{"compound": "MgHg₇O₈(112̄2)", "space_group": "#156", "method": "DFT (r2SCAN)", "surface energy [J m⁻²]": 0.33}
{"compound": "RaSi6N8", "space_group": "Imm2", "method": "DFT (r2SCAN)", "cutoff MFP giving half of the total lattice thermal conductivity at 300 K by the BTE with the r2SCAN meta-GGA [nm]": 49.2, "average lattice thermal conductivity κ_L at 300 K without isotope scattering (Boltzmann transport equation, r2SCAN) [W/m·K]": 26.74, "four-phonon scattering fraction for heat-carrying modes at 300 K from the Boltzmann transport equation with r2SCAN [%]": 7.4}
{"compound": "Mg₃ZrIr₄", "space_group": "#123", "method": "DFT (r2SCAN)", "magnetization M [μB/atom]": 0.00}
{"compound": "CaGeN", "space_group": "C2/m", "system": "(010) surface", "method": "DFT (r2SCAN)", "surface energy [J m⁻²]": 0.59}
{"compound": "CuIn₂AsTe₂", "space_group": "#119", "system": "temperature: 300, mass of: Cu, mass: 107.9", "method": "Boltzmann equation in the hybrid HSE06, with Cu's mass set to 107.9", "average lattice thermal conductivity at 300 K from the Boltzmann transport equation (HSE06, mass of one element changed) [W/m·K]": 6.26, "lattice thermal conductivity along the most conductive direction at 300 K from the Boltzmann transport equation (HSE06, atomic mass of one element changed) [W/m·K]": 7.03, "smallest eigenvalue of κ_lat (HSE06, phonon BTE, T = 300 K, one element's mass altered) [W/m·K]": 4.71, "phonon thermal conductivity anisotropy (highest/lowest direction) at 300 K from the Boltzmann equation in HSE06, with mass substitution on one element": 1.49, "isotopically pure κ_lat at 300 K (orientational average, phonon BTE, HSE06, mass substitution on one element) [W/m·K]": 6.30, "average phonon linewidth-to-frequency ratio at 300 K from the HSE06 Boltzmann transport equation with the mass of one element altered [%]": 1.77}
{"compound": "BaCd(CO3)2", "space_group": "R-3", "system": "(11-26) surface", "method": "DFT (r2SCAN)", "remark": "perhaps lowered by a distortion", "surface energy [J m⁻²]": 0.52}
{"compound": "Sc₄TiN₅", "space_group": "#87", "method": "r2SCAN, from the optical spectrum", "free-carrier plasma energy [eV]": 4.03}
{"compound": "Zr2CAs", "space_group": "P63/mmc", "system": "(10-11) surface", "method": "DFT (PBEsol)", "surface energy [J m⁻²]": 1.85}
{"compound": "In2Se5", "space_group": "C2/m", "system": "(20-1) surface", "method": "r2SCAN+rVV10", "surface energy [J m⁻²]": 0.16}
{"compound": "Zn₃Al₂Se₆", "space_group": "#146", "method": "AMSET without the carriers' screening of phonons (r2SCAN's bands fitted to HSE06's, with spin-orbit coupling)", "AMSET-calculated hole mobility μ_h at 900 K [cm²/Vs]": 3, "(S²σ)_max for hole doping (AMSET, T = 900 K) [μW/(cm K²)]": 5.9, "p-type Seebeck coefficient S (10¹⁹ cm⁻³, 900 K, AMSET) [uV/K]": 509, "ZT_max (p-type, T = 900 K, κ_ph assumed)": 0.43, "AMSET-calculated p-type mobility at 900 K along the axis with the second-highest mobility [cm²/Vs]": 1, "inverse hole lifetime due to polar phonons in the impurity-free crystal at 900 K [per ps]": 416.4}
{"compound": "Rb₃BiO₄", "space_group": "#161", "method": "hybrid DFT (HSE06)", "calculated E_gap [eV]": 3.28}
{"compound": "Co₂(SeO₃)F₂", "space_group": "#62", "method": "r2SCAN+U", "calculated density [g/cc]": 4.82, "decomposition energy (negative if stable) [meV atom⁻¹]": -35}
{"compound": "Mg2BN2Br", "space_group": "C2/c", "method": "hybrid DFT (HSE06)", "formation enthalpy [eV atom⁻¹]": -1.15}
{"compound": "dilithium acetylide", "space_group": "#71", "method": "hybrid DFT (HSE06)", "calculated E_gap [eV]": 4.76}
{"compound": "BaMgSi", "space_group": "#129", "method": "DFT (r2SCAN)", "formation enthalpy [eV atom⁻¹]": -0.48}
{"compound": "Ag₅Te₃(312)", "space_group": "#140", "method": "r2SCAN+rVV10", "workfunction [eV]": 5.01}